Simulation summary

C-type yttrium oxide, As<sub>i</sub>, minimum-energy geometry along the jump path
functional: PBEsol
remark: a rival form or path lies close; not checked against measurements
P<sub>min</sub> (q = -1, E<sub>F</sub> at VBM), lowest principal value of the elastic dipole tensor P<sub>ij</sub> (P > 0 for expansion): 19.2 eV
intermediate principal component of the defect elastic dipole in charge state -1, Fermi energy at the valence-band maximum, positive for a defect that expands the host: 21.2 eV
largest principal value of the elastic dipole tensor in charge state -1 with the Fermi level at the VBM (positive for lattice expansion): 27.8 eV

monoclinic ordered Hf<sub>0.5</sub>Zr<sub>0.5</sub>O<sub>2</sub> (space group Pc, #7), N<sub>i</sub>, alloy with ordered site occupancies, in the most stable geometry found along its diffusion pathway
functional: PBEsol
remark: a rival form or path lies close; not checked against measurements
P<sub>min</sub> (q = -3, E<sub>F</sub> at VBM), lowest principal value of the elastic dipole tensor P<sub>ij</sub> (P > 0 for expansion): 3.2 eV
intermediate principal component of the defect elastic dipole in charge state -3, Fermi energy at the valence-band maximum, positive for a defect that expands the host: 12.0 eV
largest principal value of the elastic dipole tensor in charge state -3 with the Fermi level at the VBM (positive for lattice expansion): 24.4 eV